DFT results

Ba2ZrTaS6 (P2_1/c, monoclinic) by HSE06 → theoretical band gap with spin-orbit coupling 0.00 eV
RbRh2BiSb (I4mm, tetragonal) by r2SCAN+rVV10 → theoretical band gap with spin-orbit coupling 0.00 eV
Sc4MgIr2Ga (R-3m, rhombohedral) by r2SCAN → theoretical band gap with spin-orbit coupling 0.00 eV
WPt6In (P4/mmm, tetragonal) by r2SCAN → theoretical band gap with spin-orbit coupling 0.00 eV
Hf6SnC (R-3, rhombohedral) by r2SCAN → theoretical band gap with spin-orbit coupling 0.00 eV
Fe2Ni5Pt5 (C2/m, monoclinic) by r2SCAN → theoretical band gap with spin-orbit coupling 0.00 eV
AgBi2S4 (Fd-3m) by HSE06 → theoretical band gap with spin-orbit coupling 0.00 eV
VIr5 (Cmmm, orthorhombic) by r2SCAN → theoretical band gap with spin-orbit coupling 0.00 eV
Zr6IrN (P-1) by r2SCAN → theoretical band gap with spin-orbit coupling 0.00 eV
V3Ir3Pt2 (Immm, orthorhombic) by r2SCAN → theoretical band gap with spin-orbit coupling 0.00 eV
Pd9Sn2Te (P4/mmm, tetragonal) by r2SCAN → theoretical band gap with spin-orbit coupling 0.00 eV
NiPtS4 (C2/m, monoclinic) by HSE06 → theoretical band gap with spin-orbit coupling 0.00 eV
La2Pd4Sn3 (Cmce, orthorhombic) by r2SCAN → theoretical band gap with spin-orbit coupling 0.00 eV
La3ScSb2 (Immm, orthorhombic) by r2SCAN+rVV10 → theoretical band gap with spin-orbit coupling 0.00 eV
YMg2Au2Zn2 (R-3m, rhombohedral) by r2SCAN → theoretical band gap with spin-orbit coupling 0.00 eV
Ba4Ta3VO12 (Im-3m, cubic) by r2SCAN+U → theoretical band gap with spin-orbit coupling 0.00 eV